First-principles data

compound	space group	system	theory	remark	result
Mg2Hg6S5Se3	P3m1	-2.4% biaxial strain parallel to (11-20)	DFT-r2SCAN	-	energy relative to the unstrained structure 6.303 meV/atom; avg. in-plane stress (+ = tension) -1.535 GPa
La2YBiTe2	Imm2	+2.4% uniaxial strain along [001]	PET-OMat-S (machine-learned potential)	-	energy relative to the unstrained structure 2.385 meV/atom; σ_uniaxial (tensile > 0) 1.015 GPa
tantalum heminitride (Ta2N)	P-31m	-1.5% biaxial strain parallel to (0001)	DFT-PBEsol	doubtful	energy relative to the unstrained structure 8.754 meV/atom
fergusonite LaNbO4	C2/c	+0.75% shear strain between [100] and [010]	DFT-PBEsol	-	energy relative to the unstrained structure 0.110 meV/atom; σ_shear 0.346 GPa
ZnSiO3	Ibam	+2% uniaxial strain along [001], other dimensions held	MS1	-	energy relative to the unstrained structure 5.417 meV/atom; σ_uniaxial (tensile > 0) 6.171 GPa
Cu2CdGeS2Te2	Fmm2	uniaxial strain ∥ [001]: +1.5%	DFT-PBEsol	-	energy relative to the unstrained structure 0.646 meV/atom; σ_uniaxial (tensile > 0) 0.624 GPa
Ge4STe3	R3m	-0.5% biaxial strain parallel to (0001)	DFT-r2SCAN	-	energy relative to the unstrained structure 0.341 meV/atom; avg. in-plane stress (+ = tension) -0.392 GPa
V2TiZr2N5	R3m	+0.75% uniaxial strain along [0001]	PET-OMat-S (machine-learned potential)	-	energy relative to the unstrained structure 0.459 meV/atom; σ_uniaxial (tensile > 0) 1.925 GPa
ScInPbCl6	P312	uniaxial strain ∥ [0001]: +0.5%	MACE-MPA-0 (machine-learned potential)	-	energy relative to the unstrained structure 0.026 meV/atom; σ_uniaxial (tensile > 0) 0.048 GPa
MnCo4Pt	P2/m	uniaxial strain ∥ [100]: +4.5%	MACE-MPA-0 (machine-learned potential)	-	energy relative to the unstrained structure 20.18 meV/atom; σ_uniaxial (tensile > 0) 11.13 GPa
ScVTa2O8	P2	+3% biaxial strain parallel to (001)	PET-OMat-S (machine-learned potential)	-	energy relative to the unstrained structure 18.38 meV/atom; avg. in-plane stress (+ = tension) 8.090 GPa
Sn2Ge5Se3Te4	Cm	+2% biaxial strain in the (100) plane	DFT-PBEsol	-	energy relative to the unstrained structure 6.343 meV/atom; avg. in-plane stress (+ = tension) 1.899 GPa
CsTaAs2O8	C2/m	biaxially strained by +1% in the (010) plane, cell otherwise fixed	DFT-PBEsol	-	energy relative to the unstrained structure 0.152 meV/atom; avg. in-plane stress (+ = tension) 0.446 GPa
HfPd8	I4/mmm	uniaxial strain ∥ [001]: +3%	PET-OMat-S (machine-learned potential)	-	energy relative to the unstrained structure 3.556 meV/atom; σ_uniaxial (tensile > 0) 2.548 GPa
ZnGaAsS	R3m	biaxially strained by +1.6% in the (0001) plane, cell otherwise fixed	DFT-PBEsol	-	energy relative to the unstrained structure 4.785 meV/atom; avg. in-plane stress (+ = tension) 2.670 GPa
wurtzite CdS	P63mc	+1% biaxial strain in the (10-10) plane	Stillinger-Weber (force field)	-	energy relative to the unstrained structure 2.035 meV/atom; avg. in-plane stress (+ = tension) 1.290 GPa
stannite Cu2ZnSiTe4	-	uniaxial strain ∥ [110]: +3%	DFT-r2SCAN	-	energy relative to the unstrained structure 5.292 meV/atom; σ_uniaxial (tensile > 0) 2.087 GPa
Ba2Ir3O8	C2/m	+2.4% biaxial strain in the (001) plane	DFT-r2SCAN	-	energy relative to the unstrained structure 7.824 meV/atom; avg. in-plane stress (+ = tension) 3.589 GPa
alpha-CO	P213	-3.6% uniaxial strain along [001], other dimensions held	SevenNet-0+D3(BJ) (machine-learned potential)	-	energy relative to the unstrained structure -1.551 meV/atom; σ_uniaxial (tensile > 0) -0.461 GPa
Hf4SnS7Se3	P3m1	+2.4% uniaxial strain along [11-20], other dimensions held	PET-OMat-S+D3(BJ) (machine-learned potential)	-	energy relative to the unstrained structure 5.197 meV/atom; σ_uniaxial (tensile > 0) 2.998 GPa
Ag2WBr6	R-3	biaxially strained by +1.5% in the (0001) plane, cell otherwise fixed	rev-vdW-DF2	-	energy relative to the unstrained structure 1.878 meV/atom; avg. in-plane stress (+ = tension) 0.852 GPa
Pb4Cu4TeSSe4	P-1	+2.4% biaxial strain parallel to (100)	DFT-r2SCAN	-	energy relative to the unstrained structure 3.201 meV/atom; avg. in-plane stress (+ = tension) 0.897 GPa
HfZr4Zn	P4/mmm	+0.75% biaxial strain parallel to (100)	PET-OMat-S (machine-learned potential)	-	energy relative to the unstrained structure 1.107 meV/atom; avg. in-plane stress (+ = tension) 1.084 GPa
D024 TiPt3	-	-1% biaxial strain parallel to (0001)	DFT-r2SCAN	-	energy relative to the unstrained structure 4.923 meV/atom; avg. in-plane stress (+ = tension) -4.949 GPa
In2Ga3P4As	Cm	uniaxial strain ∥ [100]: +1%	MACE-MPA-0 (machine-learned potential)	-	energy relative to the unstrained structure 0.772 meV/atom; σ_uniaxial (tensile > 0) 1.044 GPa
antiperovskite Ba3SnO	Pm-3m	uniaxial strain ∥ [001]: +3%	LAK	-	energy relative to the unstrained structure 4.480 meV/atom; σ_uniaxial (tensile > 0) 1.576 GPa
YSc4Ir5	P4/mmm	+2.4% biaxial strain parallel to (001)	DFT-r2SCAN	doubtful: the k-mesh, or the interpolation on it, may be too coarse	energy relative to the unstrained structure 16.48 meV/atom; avg. in-plane stress (+ = tension) 5.313 GPa
GaSc2N3	Cmcm	+1.5% biaxial strain parallel to (100)	DFT-r2SCAN	-	energy relative to the unstrained structure 4.352 meV/atom; avg. in-plane stress (+ = tension) 3.818 GPa
Ru3RhCo6	P3m1	uniaxial strain ∥ [1-100]: +4.5%	SevenNet-l3i5 (machine-learned potential)	-	energy relative to the unstrained structure 15.24 meV/atom; σ_uniaxial (tensile > 0) 8.514 GPa
K4Ta3NbO12	Im-3m	-1% biaxial strain parallel to (111)	r2SCAN-L	-	energy relative to the unstrained structure 3.244 meV/atom; avg. in-plane stress (+ = tension) -3.705 GPa
PdCu8	I4/mmm	+2.4% uniaxial strain along [001], other dimensions held	PET-OMAD-S (machine-learned potential)	-	energy relative to the unstrained structure 3.824 meV/atom; σ_uniaxial (tensile > 0) 4.274 GPa
C14 Laves phase TaCo2	-	-0.5% biaxial strain parallel to (0001)	PET-OMat-S (machine-learned potential)	-	energy relative to the unstrained structure 0.837 meV/atom; avg. in-plane stress (+ = tension) -2.146 GPa